Calculated properties

[DFT-r2SCAN] Si2GeSn in P-4m2, -3% uniaxial strain along [001]: mean transverse strain = 0.906 %